- reaction Al(N(CH3)2)2(Me-amd)* → Al(N(CH3)2)(Me-amd)* + N(CH3)2* on Al-terminated NiAl(100), Me-amd: N,N'-dimethylacetamidinate: RPBE//rev-vdW-DF2 (remark: the barrier may be far too high, as the path may not begin at the reactant's lowest pose; no saddle, as the path falls straight to the products) forward barrier on the proposed reaction coordinate, measured from the adsorbed reactant 0.73 eV, highest energy on the proposed pathway, relative to the vapor-phase reactant -0.82 eV